Simulation summary

bixbyite In2O3 [Ia-3], Zn on In's site next to interstitial H, charge +1, spin 1/2, on the In site with 6 O at a mean 2.19 Å, about C1 symmetry, nucleus: In with 6 O at 2.14 to 2.21 Å, 2.16 Å from the atom with the most spin by DD-PBE0 on HSE06 geometries → quadrupole coupling eQVzz/h of ¹¹⁵In -85.5 MHz, net spin on the atom (in its Voronoi cell) -0.009 electrons
clean Rh(111), Cl atom (bonded to 3 Rh of the surface) of reacted WCl6 (split into Cl5W (on Rh) and Cl (on Rh)), coverage 1.01 per nm² by RPBE ΔSCF on r2SCAN+rVV10 geometries (remark: its lab check passed, but had no case like this; other products may be lower) → core-level Cl 2p3/2 binding energy (from the Fermi level, calibrated to one measured line) 198.62 eV
amorphous In-Ga-Zn oxide (In:Ga:Zn = 3:1:2), O atom (bonded to 2 In and 1 Ga; 3.85 Å from the defect) at interstitial H (charge +1; as a hydroxyl; nearest metals Ga at 2.7 Å, In at 2.8 Å, In at 2.8 Å, In at 2.8 Å and Zn at 2.9 Å) by r2SCAN (remark: such values missed their lab check; a learned potential made the glass; includes a lasting rearrangement of the glass) → quadrupole coupling C_Q of ¹⁷O 3.83 MHz, field-gradient asymmetry η 0.87
the aqueous cleavage of the Ge-O bond of Ge(OH)3-OSiH3 (a cluster model of SiGe's oxide) by H2PO4⁻, 3 further explicit waters, etchant at 1 mol/L, associative path by ωB97M-V/C-PCM//B3LYP-D4 (remark: this method missed its lab check; the change with temperature is unreliable) → log10 of the Eyring rate per bond in s⁻¹ (80 °C, 1 mol/L of etchant) 8.3, log10 of the Eyring rate per bond in s⁻¹ (160 °C, 1 mol/L of etchant) 7.2